When BiIBrCl [Pnma, #62] is calculated with DFT-HSE06, the calculated least direct gap is 3.24 eV.
We ran r²SCAN+rVV10 on As2O3Te2Cl8 [I-4] and found that its calculated least direct gap is 2.86 eV.
When Rb2TlBiF6 [Fm-3m, #225] is calculated with r²SCAN+rVV10, the calculated least direct gap is 3.27 eV.
We ran DFT-HSE06 on LiSr3NbN4 [Pnna] and found that its calculated least direct gap is 2.93 eV.